Simulation summary

Ag2CaSnSe4 (space group I-42m); DFT-PBEsol (remark: without LO-TO splitting); highest optical phonon frequency at Γ 225 cm⁻¹
PbSe2 (lead diselenide) (space group I4/mcm), at 1 GPa; DFT (r2SCAN) (remark: doubtful: the k-mesh, or the interpolation on it, may be too coarse; without LO-TO splitting); highest optical phonon frequency at Γ 270 cm⁻¹
ZnLiVO4 (space group Cmcm), at 5 GPa; DFT-PBEsol (remark: without LO-TO splitting); highest optical phonon frequency at Γ 896 cm⁻¹
PbSn4Te5 (space group R-3m); BEEF-vdW (remark: without LO-TO splitting); highest optical phonon frequency at Γ 123 cm⁻¹
Ca4Cu3AuGa2 (space group Cm), +1% biaxial strain in the (001) plane; DFT (r2SCAN) (remark: without LO-TO splitting); highest optical phonon frequency at Γ 206 cm⁻¹
Y3Ru2Au (space group P4/mmm), +3% uniaxial strain along [100]; hybrid DFT (HSE06) (remark: without LO-TO splitting); highest optical phonon frequency at Γ 216 cm⁻¹
NaIrS2 (space group P63/mmc); DFT-PBEsol (remark: without LO-TO splitting); highest optical phonon frequency at Γ 346 cm⁻¹
NiAlGe (space group F-43m); hybrid DFT (HSE06) (remark: without LO-TO splitting); highest optical phonon frequency at Γ 291 cm⁻¹